Relaxed structures from a DFT study of ClF3 adsorbed on GaN(0001), with OH on three in four of the top Ga atoms and H2O on the rest

They can include metastable forms and reference structures, such as a clean host or a free molecule. Learned potentials proposed many of the starting structures, and made any amorphous part.

A slab (ClF3Ga48H24N48O12), relaxed in r2SCAN+rVV10 with the first 57 atoms held:
136
Lattice="11.0056 0 0 -5.5028 9.5311 0 0 0 33" pbc="T T F"
H 1.828 0.011 5
H -0.904 1.588 5.001
H 1.827 3.166 5.001
H 7.331 3.188 5
H 4.599 4.765 5.001
H 7.33 6.343 5
H 1.828 6.365 5.001
H -0.904 7.942 5.001
H 1.827 9.52 5.001
N 7.339 0.003 6.021
N 4.586 1.588 5.954
N 10.085 1.588 6.021
N 1.836 3.18 6.021
N 7.339 3.174 6.02
N -0.917 4.766 5.954
N 4.582 4.765 6.021
N -3.667 6.357 6.02
N 1.836 6.351 6.021
N -0.921 7.942 6.021
N 4.586 7.942 5.954
N -3.667 9.528 6.02
Ga 3.708 0.068 6.604
Ga 0.917 1.588 6.64
Ga 6.341 1.589 6.604
Ga 3.708 3.109 6.604
Ga -1.795 3.245 6.604
Ga 0.839 4.766 6.604
Ga 6.42 4.765 6.64
Ga -1.795 6.286 6.604
Ga 3.708 6.422 6.604
Ga 0.917 7.942 6.64
Ga 6.342 7.943 6.604
Ga 3.708 9.463 6.603
N 3.668 0 8.56
N 9.171 0 8.56
N 0.917 1.589 8.56
N 6.42 1.589 8.56
N -1.834 3.177 8.56
N 3.668 3.177 8.56
N 0.917 4.766 8.56
N 6.42 4.766 8.56
N -1.834 6.354 8.56
N 3.668 6.354 8.56
N -4.586 7.943 8.56
N 0.917 7.943 8.56
Ga 1.834 0 9.198
Ga 7.337 0 9.198
Ga -0.917 1.589 9.198
Ga 4.586 1.589 9.198
Ga 1.834 3.177 9.198
Ga 7.337 3.177 9.198
Ga -0.917 4.766 9.198
Ga 4.586 4.766 9.198
Ga -3.668 6.354 9.198
Ga 1.834 6.354 9.198
Ga -0.917 7.943 9.198
Ga 4.586 7.943 9.198
N 1.828 0.003 11.14
N -0.91 1.603 11.141
N 4.588 1.585 11.144
N 7.337 3.165 11.141
N -0.914 4.775 11.144
N 4.59 4.77 11.136
N 7.338 6.345 11.132
N 1.825 6.35 11.142
N -0.915 7.947 11.142
N 4.584 7.952 11.137
N 1.829 9.52 11.142
N 1.835 3.172 11.152
Ga 9.168 0.018 11.77
Ga 0.916 1.584 11.805
Ga 6.421 1.575 11.803
Ga -1.833 3.194 11.793
Ga 3.679 3.176 11.773
Ga 0.913 4.763 11.805
Ga 6.429 4.756 11.78
Ga -1.836 6.363 11.795
Ga 3.661 6.362 11.763
Ga -4.581 7.934 11.772
Ga 0.912 7.934 11.814
Ga -1.842 9.53 11.794
N 3.643 0.004 13.731
N 9.18 0.036 13.708
N -1.834 3.209 13.731
N 3.696 3.189 13.723
N 6.428 4.741 13.716
N -1.851 6.373 13.728
N 3.668 6.374 13.704
N 6.419 7.923 13.705
N 0.919 1.586 13.769
N 6.421 1.555 13.755
N 0.92 4.749 13.764
N 0.913 7.918 13.759
Ga 1.863 3.174 14.324
Ga 4.602 4.788 14.285
Ga 4.589 7.966 14.258
Ga -0.92 1.625 14.355
Ga 4.584 1.572 14.364
Ga 7.338 3.156 14.378
Ga -0.932 4.801 14.412
Ga 1.843 6.341 14.409
Ga 7.333 6.343 14.374
Ga -0.936 7.95 14.398
Ga -3.679 9.507 14.402
Ga 1.85 9.501 14.4
O 4.4 1.663 16.204
O 9.892 1.889 16.214
O 2.29 3.089 16.174
O 7.521 3.067 16.205
O 4.706 5.069 16.193
O -0.978 5.242 16.182
O 2.255 6.187 16.194
O 7.023 6.271 16.196
O -1 8.207 16.21
O 4.595 8.167 16.173
O 2.193 9.33 16.197
O -4.049 9.422 16.206
H 8.979 2.276 16.374
H 3.081 2.473 16.388
H 5.564 5.592 16.383
H 3.752 8.655 16.43
H 5.424 8.682 16.419
H 3.879 5.558 16.462
H 4.39 0.765 16.574
H 6.786 2.601 16.624
H 7.693 5.707 16.611
H -0.989 7.337 16.639
H -3.439 8.81 16.641
H 1.496 8.836 16.646
H 1.522 5.869 16.735
H -0.621 4.583 16.797
H 1.63 3.243 16.915
F 0.509 3.605 17.82
Cl -0.291 1.817 18.084
F 10.044 0.285 18.358
F 0.384 1.798 19.632

A slab (ClF3Ga48H24N48O12), relaxed in r2SCAN+rVV10 with the first 57 atoms held:
136
Lattice="11.0056 0 0 -5.5028 9.5311 0 0 0 33" pbc="T T F"
H 1.828 0.011 5
H -0.904 1.588 5.001
H 1.827 3.166 5.001
H 7.331 3.188 5
H 4.599 4.765 5.001
H 7.33 6.343 5
H 1.828 6.365 5.001
H -0.904 7.942 5.001
H 1.827 9.52 5.001
N 7.339 0.003 6.021
N 4.586 1.588 5.954
N 10.085 1.588 6.021
N 1.836 3.18 6.021
N 7.339 3.174 6.02
N -0.917 4.766 5.954
N 4.582 4.765 6.021
N -3.667 6.357 6.02
N 1.836 6.351 6.021
N -0.921 7.942 6.021
N 4.586 7.942 5.954
N -3.667 9.528 6.02
Ga 3.708 0.068 6.604
Ga 0.917 1.588 6.64
Ga 6.341 1.589 6.604
Ga 3.708 3.109 6.604
Ga -1.795 3.245 6.604
Ga 0.839 4.766 6.604
Ga 6.42 4.765 6.64
Ga -1.795 6.286 6.604
Ga 3.708 6.422 6.604
Ga 0.917 7.942 6.64
Ga 6.342 7.943 6.604
Ga 3.708 9.463 6.603
N 3.668 0 8.56
N 9.171 0 8.56
N 0.917 1.589 8.56
N 6.42 1.589 8.56
N -1.834 3.177 8.56
N 3.668 3.177 8.56
N 0.917 4.766 8.56
N 6.42 4.766 8.56
N -1.834 6.354 8.56
N 3.668 6.354 8.56
N -4.586 7.943 8.56
N 0.917 7.943 8.56
Ga 1.834 0 9.198
Ga 7.337 0 9.198
Ga -0.917 1.589 9.198
Ga 4.586 1.589 9.198
Ga 1.834 3.177 9.198
Ga 7.337 3.177 9.198
Ga -0.917 4.766 9.198
Ga 4.586 4.766 9.198
Ga -3.668 6.354 9.198
Ga 1.834 6.354 9.198
Ga -0.917 7.943 9.198
Ga 4.586 7.943 9.198
N -0.912 1.597 11.129
N 4.584 1.594 11.148
N 7.333 3.162 11.141
N 4.591 4.768 11.139
N -3.662 6.344 11.134
N -0.909 7.943 11.146
N 4.583 7.953 11.131
N -3.668 9.528 11.125
N 1.823 9.523 11.148
N 1.832 3.184 11.15
N -0.916 4.774 11.151
N 1.825 6.351 11.152
Ga 3.665 0 11.785
Ga 9.167 0.016 11.773
Ga 0.92 1.58 11.776
Ga 6.412 1.577 11.815
Ga -1.834 3.181 11.781
Ga 3.67 3.182 11.788
Ga 0.908 4.767 11.816
Ga 6.43 4.756 11.78
Ga -1.833 6.364 11.804
Ga 3.669 6.365 11.762
Ga -4.582 7.936 11.762
Ga 0.916 7.937 11.826
N 3.653 0.004 13.71
N 9.176 0.031 13.705
N 0.931 1.574 13.699
N 9.166 3.183 13.711
N 6.434 4.742 13.715
N 3.688 6.379 13.697
N 6.423 7.924 13.688
N 6.4 1.56 13.779
N 3.669 3.208 13.751
N 0.903 4.761 13.804
N -1.837 6.37 13.758
N 0.921 7.922 13.785
Ga 1.83 3.155 14.332
Ga 4.611 4.792 14.291
Ga 4.6 7.975 14.274
Ga -0.901 1.61 14.359
Ga 4.553 1.582 14.392
Ga 7.339 3.148 14.369
Ga -0.949 4.764 14.382
Ga 1.875 6.352 14.411
Ga 7.329 6.351 14.372
Ga -0.931 7.971 14.407
Ga -3.673 9.513 14.363
Ga 1.858 9.514 14.415
O -0.532 1.76 16.141
O 4.252 1.682 16.207
O 1.899 2.838 16.235
O 7.63 3.182 16.182
O -1.337 4.829 16.233
O 4.7 5.062 16.196
O 2.387 6.154 16.157
O 6.98 6.342 16.186
O 4.722 8.24 16.184
O -1.069 8.333 16.195
O -3.929 9.389 16.185
O 2.286 9.414 16.199
H 2.75 2.31 16.417
H -2.055 4.16 16.407
H 3.846 5.564 16.425
H 5.538 5.603 16.387
H 5.592 8.748 16.37
H 3.912 8.755 16.45
H 1.082 2.301 16.457
H -3.264 8.785 16.548
H 4.298 0.774 16.556
H 9.721 2.004 16.692
H 6.908 2.887 16.747
H -3.313 5.899 16.662
H 1.713 6.279 16.845
H -0.697 7.668 16.796
H 1.573 9.101 16.767
F 0.307 6.579 17.775
Cl -0.384 4.859 18.133
F -1.041 3.306 18.484
F 0.339 4.911 19.646

A slab (ClF3Ga48H24N48O12), relaxed in r2SCAN+rVV10 with the first 57 atoms held:
136
Lattice="11.0056 0 0 -5.5028 9.5311 0 0 0 33" pbc="T T F"
H 1.828 0.011 5
H -0.904 1.588 5.001
H 1.827 3.166 5.001
H 7.331 3.188 5
H 4.599 4.765 5.001
H 7.33 6.343 5
H 1.828 6.365 5.001
H -0.904 7.942 5.001
H 1.827 9.52 5.001
N 7.339 0.003 6.021
N 4.586 1.588 5.954
N 10.085 1.588 6.021
N 1.836 3.18 6.021
N 7.339 3.174 6.02
N -0.917 4.766 5.954
N 4.582 4.765 6.021
N -3.667 6.357 6.02
N 1.836 6.351 6.021
N -0.921 7.942 6.021
N 4.586 7.942 5.954
N -3.667 9.528 6.02
Ga 3.708 0.068 6.604
Ga 0.917 1.588 6.64
Ga 6.341 1.589 6.604
Ga 3.708 3.109 6.604
Ga -1.795 3.245 6.604
Ga 0.839 4.766 6.604
Ga 6.42 4.765 6.64
Ga -1.795 6.286 6.604
Ga 3.708 6.422 6.604
Ga 0.917 7.942 6.64
Ga 6.342 7.943 6.604
Ga 3.708 9.463 6.603
N 3.668 0 8.56
N 9.171 0 8.56
N 0.917 1.589 8.56
N 6.42 1.589 8.56
N -1.834 3.177 8.56
N 3.668 3.177 8.56
N 0.917 4.766 8.56
N 6.42 4.766 8.56
N -1.834 6.354 8.56
N 3.668 6.354 8.56
N -4.586 7.943 8.56
N 0.917 7.943 8.56
Ga 1.834 0 9.198
Ga 7.337 0 9.198
Ga -0.917 1.589 9.198
Ga 4.586 1.589 9.198
Ga 1.834 3.177 9.198
Ga 7.337 3.177 9.198
Ga -0.917 4.766 9.198
Ga 4.586 4.766 9.198
Ga -3.668 6.354 9.198
Ga 1.834 6.354 9.198
Ga -0.917 7.943 9.198
Ga 4.586 7.943 9.198
N -0.913 1.597 11.128
N 4.587 1.595 11.149
N 1.839 3.171 11.142
N 7.331 3.163 11.137
N -0.916 4.772 11.139
N 4.586 4.777 11.149
N -3.66 6.343 11.134
N -0.912 7.947 11.141
N 4.581 7.943 11.146
N -3.673 9.525 11.129
N 1.828 9.528 11.146
N 1.831 6.357 11.152
Ga 3.662 0.003 11.783
Ga 9.171 0.017 11.775
Ga 0.916 1.577 11.779
Ga 6.416 1.58 11.82
Ga -1.837 3.184 11.78
Ga 3.675 3.183 11.79
Ga 0.914 4.758 11.781
Ga 6.431 4.754 11.782
Ga -1.827 6.362 11.796
Ga 3.662 6.363 11.797
Ga 0.913 7.947 11.812
Ga 6.425 7.93 11.769
N 3.648 0.008 13.707
N 9.187 0.032 13.705
N 0.924 1.569 13.71
N -1.84 3.192 13.704
N 0.92 4.744 13.727
N 6.434 4.744 13.708
N -1.821 6.368 13.743
N 6.425 7.912 13.704
N 6.408 1.564 13.783
N 3.676 3.207 13.754
N 3.66 6.376 13.786
N 0.914 7.94 13.764
Ga 1.83 3.155 14.307
Ga 4.618 4.782 14.326
Ga 4.605 7.983 14.297
Ga -0.908 1.623 14.368
Ga 4.562 1.58 14.387
Ga 7.352 3.159 14.402
Ga -0.932 4.76 14.368
Ga -3.652 6.338 14.354
Ga 1.812 6.346 14.37
Ga -0.932 7.972 14.4
Ga -3.673 9.511 14.366
Ga 1.864 9.519 14.411
O 4.237 1.686 16.203
O -0.671 1.862 16.17
O 1.952 2.846 16.217
O 7.636 3.13 16.202
O 5.011 4.905 16.187
O -0.812 4.969 16.197
O 1.623 6.03 16.209
O 7.137 6.223 16.195
O 4.731 8.237 16.203
O -1.123 8.355 16.178
O 2.344 9.34 16.172
O -3.95 9.393 16.19
H 5.905 5.452 16.332
H 2.826 2.313 16.379
H 0.754 5.555 16.364
H 5.608 8.738 16.387
H 3.918 8.773 16.445
H 1.172 2.318 16.508
H 4.281 0.778 16.554
H 9.465 1.988 16.582
H -0.942 4.113 16.628
H -3.138 5.72 16.584
H -3.266 8.821 16.571
H 6.848 2.891 16.703
H -0.632 7.806 16.802
H 1.66 9.079 16.804
H 4.353 5.099 16.901
Cl 2.175 6.648 18.101
F 0.901 7.92 18.083
F 3.451 5.347 18.171
F 2.621 7.137 19.649

A slab (ClF3Ga48H24N48O12), relaxed in r2SCAN+rVV10 with the first 57 atoms held:
136
Lattice="11.0056 0 0 -5.5028 9.5311 0 0 0 33" pbc="T T F"
H 1.828 0.011 5
H -0.904 1.588 5.001
H 1.827 3.166 5.001
H 7.331 3.188 5
H 4.599 4.765 5.001
H 7.33 6.343 5
H 1.828 6.365 5.001
H -0.904 7.942 5.001
H 1.827 9.52 5.001
N 7.339 0.003 6.021
N 4.586 1.588 5.954
N 10.085 1.588 6.021
N 1.836 3.18 6.021
N 7.339 3.174 6.02
N -0.917 4.766 5.954
N 4.582 4.765 6.021
N -3.667 6.357 6.02
N 1.836 6.351 6.021
N -0.921 7.942 6.021
N 4.586 7.942 5.954
N -3.667 9.528 6.02
Ga 3.708 0.068 6.604
Ga 0.917 1.588 6.64
Ga 6.341 1.589 6.604
Ga 3.708 3.109 6.604
Ga -1.795 3.245 6.604
Ga 0.839 4.766 6.604
Ga 6.42 4.765 6.64
Ga -1.795 6.286 6.604
Ga 3.708 6.422 6.604
Ga 0.917 7.942 6.64
Ga 6.342 7.943 6.604
Ga 3.708 9.463 6.603
N 3.668 0 8.56
N 9.171 0 8.56
N 0.917 1.589 8.56
N 6.42 1.589 8.56
N -1.834 3.177 8.56
N 3.668 3.177 8.56
N 0.917 4.766 8.56
N 6.42 4.766 8.56
N -1.834 6.354 8.56
N 3.668 6.354 8.56
N -4.586 7.943 8.56
N 0.917 7.943 8.56
Ga 1.834 0 9.198
Ga 7.337 0 9.198
Ga -0.917 1.589 9.198
Ga 4.586 1.589 9.198
Ga 1.834 3.177 9.198
Ga 7.337 3.177 9.198
Ga -0.917 4.766 9.198
Ga 4.586 4.766 9.198
Ga -3.668 6.354 9.198
Ga 1.834 6.354 9.198
Ga -0.917 7.943 9.198
Ga 4.586 7.943 9.198
N 7.332 -0.001 11.144
N -0.915 1.604 11.134
N 4.589 1.589 11.147
N 1.835 3.169 11.137
N -0.919 4.773 11.143
N 4.585 4.771 11.142
N 7.341 6.34 11.143
N 1.832 6.354 11.139
N -0.912 7.944 11.139
N 4.587 7.952 11.141
N -3.67 9.522 11.132
N 7.332 3.17 11.151
Ga 9.171 0.021 11.775
Ga 0.917 1.575 11.778
Ga 6.416 1.579 11.818
Ga -1.834 3.19 11.799
Ga 3.671 3.176 11.78
Ga 0.915 4.76 11.78
Ga 6.418 4.757 11.793
Ga -1.828 6.362 11.801
Ga 3.665 6.366 11.775
Ga -4.58 7.931 11.777
Ga 0.918 7.941 11.801
Ga -1.837 9.529 11.788
N 9.186 0.04 13.708
N 0.929 1.562 13.706
N -1.84 3.205 13.742
N 3.67 3.194 13.729
N 0.923 4.746 13.72
N 6.405 4.748 13.743
N -1.832 6.372 13.749
N 3.67 6.385 13.726
N 0.925 7.929 13.738
N 6.425 7.913 13.724
N -1.842 9.528 13.717
N 6.41 1.563 13.787
Ga 1.83 3.156 14.298
Ga 4.577 4.786 14.326
Ga 4.591 7.978 14.284
Ga -0.898 1.623 14.375
Ga 4.556 1.583 14.392
Ga 7.338 3.152 14.384
Ga -0.905 4.782 14.403
Ga 1.829 6.344 14.367
Ga 7.34 6.339 14.357
Ga -0.909 7.958 14.401
Ga -3.658 9.512 14.378
Ga 1.86 9.503 14.4
O 4.253 1.684 16.205
O -0.603 1.78 16.177
O 1.876 2.873 16.213
O 7.468 3.35 16.218
O 4.195 4.878 16.188
O -0.564 5.015 16.184
O 7.357 6.005 16.207
O 2.051 6.107 16.188
O 4.645 8.23 16.203
O -0.774 8.367 16.179
O -3.981 9.375 16.183
O 2.242 9.364 16.193
H 7.34 5.016 16.346
H 3.271 5.391 16.335
H 2.709 2.34 16.421
H 3.802 8.73 16.438
H 5.478 8.765 16.412
H 1.044 2.371 16.452
H 1.253 5.673 16.544
H 4.369 0.789 16.567
H 9.657 2.201 16.622
H 6.821 2.836 16.717
H -1.344 4.969 16.744
H 1.524 8.916 16.66
H -3.272 8.976 16.706
H -0.979 7.647 16.784
H 4.827 5.108 16.911
F -2.662 7.771 18.143
Cl 6.989 6.632 18.191
F 5.613 5.426 18.267
F 6.667 7.067 19.773

A slab (ClF3Ga48H24N48O12), relaxed in r2SCAN+rVV10 with the first 57 atoms held:
136
Lattice="11.0056 0 0 -5.5028 9.5311 0 0 0 33" pbc="T T F"
H 1.828 0.011 5
H -0.904 1.588 5.001
H 1.827 3.166 5.001
H 7.331 3.188 5
H 4.599 4.765 5.001
H 7.33 6.343 5
H 1.828 6.365 5.001
H -0.904 7.942 5.001
H 1.827 9.52 5.001
N 7.339 0.003 6.021
N 4.586 1.588 5.954
N 10.085 1.588 6.021
N 1.836 3.18 6.021
N 7.339 3.174 6.02
N -0.917 4.766 5.954
N 4.582 4.765 6.021
N -3.667 6.357 6.02
N 1.836 6.351 6.021
N -0.921 7.942 6.021
N 4.586 7.942 5.954
N -3.667 9.528 6.02
Ga 3.708 0.068 6.604
Ga 0.917 1.588 6.64
Ga 6.341 1.589 6.604
Ga 3.708 3.109 6.604
Ga -1.795 3.245 6.604
Ga 0.839 4.766 6.604
Ga 6.42 4.765 6.64
Ga -1.795 6.286 6.604
Ga 3.708 6.422 6.604
Ga 0.917 7.942 6.64
Ga 6.342 7.943 6.604
Ga 3.708 9.463 6.603
N 3.668 0 8.56
N 9.171 0 8.56
N 0.917 1.589 8.56
N 6.42 1.589 8.56
N -1.834 3.177 8.56
N 3.668 3.177 8.56
N 0.917 4.766 8.56
N 6.42 4.766 8.56
N -1.834 6.354 8.56
N 3.668 6.354 8.56
N -4.586 7.943 8.56
N 0.917 7.943 8.56
Ga 1.834 0 9.198
Ga 7.337 0 9.198
Ga -0.917 1.589 9.198
Ga 4.586 1.589 9.198
Ga 1.834 3.177 9.198
Ga 7.337 3.177 9.198
Ga -0.917 4.766 9.198
Ga 4.586 4.766 9.198
Ga -3.668 6.354 9.198
Ga 1.834 6.354 9.198
Ga -0.917 7.943 9.198
Ga 4.586 7.943 9.198
N -0.915 1.593 11.135
N 1.835 3.17 11.144
N 7.337 3.167 11.136
N -0.919 4.776 11.142
N 4.587 4.764 11.139
N -3.664 6.345 11.132
N 1.831 6.354 11.14
N 4.58 7.957 11.136
N -3.66 9.527 11.133
N 1.818 9.53 11.149
N 4.588 1.587 11.154
N -0.906 7.949 11.151
Ga 3.672 0 11.811
Ga 9.152 0.017 11.788
Ga 0.916 1.572 11.779
Ga 6.416 1.59 11.826
Ga -1.833 3.183 11.778
Ga 3.674 3.17 11.794
Ga 0.914 4.763 11.778
Ga 6.428 4.755 11.772
Ga -1.832 6.369 11.802
Ga 3.67 6.363 11.759
Ga -4.582 7.936 11.757
Ga 0.924 7.937 11.822
N 9.138 0.029 13.725
N 0.92 1.558 13.716
N -1.826 3.192 13.713
N 3.67 3.184 13.748
N 0.913 4.749 13.73
N 6.426 4.748 13.704
N -1.836 6.386 13.745
N 3.688 6.374 13.703
N 6.416 7.925 13.686
N 6.42 1.612 13.781
N 0.951 7.898 13.777
N -1.851 9.529 13.759
Ga 1.825 3.156 14.291
Ga -0.927 4.775 14.341
Ga 4.601 4.771 14.281
Ga 7.324 6.35 14.349
Ga 4.587 7.981 14.254
Ga -0.918 1.602 14.361
Ga 7.361 3.184 14.376
Ga 1.868 6.312 14.37
Ga -0.879 7.991 14.435
Ga -3.679 9.503 14.361
Ga 7.278 0.003 14.483
Ga 4.591 1.555 14.49
F 0.058 9.491 15.661
F 8.014 0.019 16.209
O -0.609 1.777 16.168
O 4.112 2.031 16.238
O 1.797 2.981 16.213
O 7.633 3.338 16.205
O -0.897 4.968 16.198
O 4.635 5.104 16.189
O 2.206 6.085 16.177
O 6.973 6.255 16.177
O 4.775 8.24 16.175
O -3.906 9.294 16.201
O -1.261 7.441 16.279
H 5.697 8.709 16.321
H 2.695 2.497 16.419
H 3.76 5.559 16.401
H 5.444 5.694 16.356
H -1.179 6.415 16.405
H 4.054 8.866 16.416
H 0.988 2.45 16.454
H 7.389 5.439 16.499
H -3.37 8.553 16.521
H 9.578 2 16.628
H -1.511 4.339 16.603
H 1.556 5.512 16.604
H 6.891 3.012 16.727
H 4.389 1.334 16.842
H -0.775 7.927 16.985
Cl 1.477 8.365 18.264
O 0.032 8.767 18.314
F 1.707 7.173 19.443
